We ran r²SCAN+rVV10 on SrBi2O4 [C2/m] and found that its electron effective mass is 0.49 electron masses. We ran r2SCAN on magnesium orthogermanate [Fd-3m] and found that its electron effective mass is 0.36 electron masses.